Simulation summary

Within r²SCAN, HfAgZn2 (Fm-3m) is found to have a lowest optical-branch frequency at the BZ center (negative for an imaginary mode) of 114.0 cm^-1.
Within r2SCAN+D4, KInO$_2$ (P6$_3$/mmc) is found to have a lowest optical-branch frequency at the BZ center (negative for an imaginary mode) of 55.13 cm^-1, an average high-frequency dielectric constant of 3.598, a mean long-wavelength refractive index of 1.897 and a birefringence Δn (n$_e$ − n$_o$) of -0.161.
LiInGeF$_6$ (P312) was studied in PET-MAD-S 1.6 (machine-learned potential), where its lowest optical-branch frequency at the BZ center (negative for an imaginary mode) equals 46.46 cm^-1.
Within r²SCAN, HgHfF$_6$ (R$\bar{3}$) (remark: doubtful: it relaxed to a cell whose proportions differ from the given one's by over 8%) is found to have a lowest optical-branch frequency at the BZ center (negative for an imaginary mode) of 77.65 cm^-1, an average high-frequency dielectric constant of 2.401, a mean long-wavelength refractive index of 1.550 and a birefringence Δn (n$_e$ − n$_o$) of 0.041.
Within SevenNet-l3i5 (machine-learned potential), Ba$_2$MgIn$_3$ (Cm) (-0.75% biaxial strain in the (001) plane) is found to have a lowest optical-branch frequency at the BZ center (negative for an imaginary mode) of 45.65 cm^-1.
L12 MnNi$_3$ was studied in MEAM (force field), where its lowest optical-branch frequency at the BZ center (negative for an imaginary mode) equals 212.7 cm^-1.
scandium digermanide (ScGe$_2$) (Cmcm) (+2% biaxial strain in the (001) plane) was studied in r²SCAN, where its lowest optical-branch frequency at the BZ center (negative for an imaginary mode) equals 80.89 cm^-1.
HfSnS2Se2 (Cm) was studied in HSE06+D3(BJ), where its lowest optical-branch frequency at the BZ center (negative for an imaginary mode) equals 50.65 cm^-1.